Computed values

Formula & Symmetry & Case & Method & Remark & Result \\
\hline
monoclinic HfO$_2$ & No. 14 & Nb-Sc pair (NbHf–ScHf), charge -1, spin 1/2, about C1 symmetry, nucleus: O with 1 Nb at 1.96 Å, 1 Hf at 2.10 Å and 1 Sc at 2.10 Å, 1.96 Å from the atom with the most spin & PBEsol on HSE06 geometries & - & isotropic ¹⁷O hyperfine constant A$_{iso}$ 4.29 MHz; anisotropic ¹⁷O hyperfine coupling constant b (A∥ = a + 2b) -4.23 MHz; ¹⁷O NQCC 1.62 MHz; ∫(ρ↑ − ρ↓) dV over the atom's Voronoi cell 0.030 electrons \\
alpha-Al2O3 & R-3c & Be on Al's site, charge +1, spin 1, about C1 symmetry, nucleus: O with 3 Al at 1.89 to 1.98 Å, with the most spin, mean of 2 alike & hybrid DFT (HSE06) & - & isotropic ¹⁷O hyperfine constant A$_{iso}$ -25.9 MHz; anisotropic ¹⁷O hyperfine coupling constant b (A∥ = a + 2b) -59.8 MHz; ¹⁷O NQCC -12.5 MHz; quadrupolar asymmetry parameter η$_Q$ 0.19; ∫(ρ↑ − ρ↓) dV over the atom's Voronoi cell 0.775 electrons; l = 0 projected spin population in the atom's PAW sphere 0.012 electrons \\
α-quartz SiO$_2$ & - & Ge-Cu pair (Ge$_{Si}$–Cu$_{i}$), charge 0, spin 1/2, about C1 symmetry, nucleus: O with 1 Si at 1.60 Å and 1 Ge at 1.77 Å, 3.44 Å from the atom with the most spin & DD-PBE0 on HSE06 geometries & this charge is never the stable one & isotropic ¹⁷O hyperfine constant A$_{iso}$ -26.7 MHz; anisotropic ¹⁷O hyperfine coupling constant b (A∥ = a + 2b) -6.82 MHz; ¹⁷O NQCC -6.09 MHz; ∫(ρ↑ − ρ↓) dV over the atom's Voronoi cell 0.038 electrons \\
monoclinic ZrO$_2$ & - & N-N pair (NO–NO), charge +2, spin 1, on the O site with 3 Zr at a mean 2.09 Å and the O site with 3 Zr at a mean 2.09 Å, about C1 symmetry, nucleus: O with 3 Zr at 2.04 to 2.14 Å, 3.29 Å from the atom with the most spin & hybrid DFT (HSE06) & the ground state is unsure & isotropic ¹⁷O hyperfine constant A$_{iso}$ -3.51 MHz; anisotropic ¹⁷O hyperfine coupling constant b (A∥ = a + 2b) -1.91 MHz; ¹⁷O NQCC -0.70 MHz; quadrupolar asymmetry parameter η$_Q$ 0.58; ∫(ρ↑ − ρ↓) dV over the atom's Voronoi cell 0.021 electrons; l = 0 projected spin population in the atom's PAW sphere 0.001 electrons \\
B1 MgO & - & Li-Li pair (LiMg–LiMg), charge -1, spin 1/2, about C2v symmetry, nucleus: O with 4 Mg at 2.09 to 2.13 Å and 2 Li at 2.33 to 2.34 Å, with the most spin & DD-PBE0 on HSE06 geometries & HSE06, which gave the structure, may spread the hole too far & isotropic ¹⁷O hyperfine constant A$_{iso}$ -44.5 MHz; anisotropic ¹⁷O hyperfine coupling constant b (A∥ = a + 2b) -120 MHz; ¹⁷O NQCC -15.8 MHz; ∫(ρ↑ − ρ↓) dV over the atom's Voronoi cell 0.798 electrons \\
ordered Hf$_{0.5}$Zr$_{0.5}$O$_2$ & No. 7 & Ta on the Hf site (TaHf), polar orthorhombic phase, Hf and Zr in alternate (001) planes, charge -2, spin 1/2, about C1 symmetry, nucleus: O with 2 Zr at 2.03 to 2.12 Å and 1 Ta at 2.06 Å, 2.06 Å from the atom with the most spin & hybrid DFT (HSE06) & this charge is never the stable one & isotropic ¹⁷O hyperfine constant A$_{iso}$ -1.65 MHz; anisotropic ¹⁷O hyperfine coupling constant b (A∥ = a + 2b) -5.10 MHz; ¹⁷O NQCC 2.46 MHz; quadrupolar asymmetry parameter η$_Q$ 0.41; ∫(ρ↑ − ρ↓) dV over the atom's Voronoi cell 0.050 electrons; net p-electron spin within the atom's projector augmented-wave sphere 0.014 electrons \\
β-Ga2O3 & C2/m & Al on Ga's site next to Zn on Ga's site, charge 0, spin 1/2, on the Ga site with 4 O at a mean 1.84 Å and the Ga site with 6 O at a mean 2.00 Å, about C1 symmetry, nucleus: O with 3 Ga at 1.86 to 2.00 Å, 2.45 Å from the atom with the most spin & DD-PBE0 on HSE06 geometries & - & isotropic ¹⁷O hyperfine constant A$_{iso}$ -42.1 MHz; anisotropic ¹⁷O hyperfine coupling constant b (A∥ = a + 2b) -31.7 MHz; ¹⁷O NQCC 2.16 MHz; ∫(ρ↑ − ρ↓) dV over the atom's Voronoi cell 0.184 electrons \\
alpha-quartz GeO2 & P3121 & F on O's site next to a vacancy of O, charge 0, spin 1/2, about C1 symmetry, nucleus: O with 2 Ge at 1.76 to 1.77 Å, 4.38 Å from the atom with the most spin & r2SCAN on HSE06 geometries & this charge is never the stable one; in a test radical the isotropic part was over 25% off the all-electron value & isotropic ¹⁷O hyperfine constant A$_{iso}$ -73.6 MHz; anisotropic ¹⁷O hyperfine coupling constant b (A∥ = a + 2b) -4.62 MHz \\
cubic Y$_2$O$_3$ & No. 206 & Bi on the Y site (BiY), charge -3, spin 1/2, on the Y site with 6 O at a mean 2.28 Å, about C1 symmetry, nucleus: O with 3 Y at 2.13 to 2.25 Å, 2.85 Å from the atom with the most spin & PBEsol on HSE06 geometries & this charge is never the stable one & isotropic ¹⁷O hyperfine constant A$_{iso}$ -43.1 MHz; anisotropic ¹⁷O hyperfine coupling constant b (A∥ = a + 2b) -9.98 MHz; ¹⁷O NQCC -1.32 MHz; ∫(ρ↑ − ρ↓) dV over the atom's Voronoi cell 0.085 electrons \\
anatase TiO$_2$ & - & Al-H pair (Al$_{Ti}$–H$_{i}$), charge +1, spin 1/2, about Cs symmetry, nucleus: O with 3 Ti at 1.92 to 1.99 Å, 2.73 Å from the atom with the most spin, mean of 2 alike & hybrid DFT (HSE06) & a lower, rearranged state exists & isotropic ¹⁷O hyperfine constant A$_{iso}$ -8.10 MHz; anisotropic ¹⁷O hyperfine coupling constant b (A∥ = a + 2b) -6.05 MHz; ¹⁷O NQCC -1.18 MHz; quadrupolar asymmetry parameter η$_Q$ 0.73; ∫(ρ↑ − ρ↓) dV over the atom's Voronoi cell 0.034 electrons; l = 0 projected spin population in the atom's PAW sphere 0.001 electrons \\